DFT results

Hg$_2$Zn$_2$S$_3$Te (P3m1, trigonal) / PBEsol / compression modulus: 58 GPa